First-principles data

When Al2GaNP2(11-20) surface (space group P3m1, #156) (7.3-Å-thick slab) is calculated with PBE+D4 (remark: doubtful: it includes the strain energy of another functional's geometry), the surface formation energy is 0.84 J m-2.

We ran DFT (PBE) on Al2B3N5(100) surface (space group C2, #5) (12.5-Å-thick slab) (remark: doubtful: it includes the strain energy of another functional's geometry) and found that its surface formation energy is 2.21 J m-2.

We ran PET-MAD-S 1.6 (machine-learned potential) on InSb(010) surface (space group Pmmn, #59) (6.1-Å-thick slab) (remark: doubtful) and found that its surface formation energy is 0.27 J m-2.

We ran DFT (PBE) on the (100) surface of TiTaO4 (space group I-4m2) (7.9 Å film) and found that its surface formation energy is 0.71 J m-2.

We ran MACE-MPA-0+D3(BJ) (machine-learned potential) on a (110)-oriented surface of orthorhombic tridymite (SiO2) (space group C222_1, #20) (13.1-Å-thick slab) and found that its surface formation energy is 1.84 J m-2. As measured, SiO2 (amorphous) has a mean surface energy of 0.27 J/m² (surface enthalpy).

When rutile GeO2(100) surface (space group P4_2/mnm, #136) (11.2-Å-thick slab) is calculated with DFT (PBE), the surface formation energy is 0.82 J m-2.

We ran DFT (PBE) on Ga2Al2As3Sb(11-20) surface (space group R3m, #160) (8.3-Å-thick slab) and found that its surface formation energy is 0.52 J m-2.

We ran PET-MAD-S 1.6 (machine-learned potential) on TiGeSi(001) surface (space group C2/c, #15) (10.8-Å-thick slab) and found that its surface formation energy is 1.67 J m-2.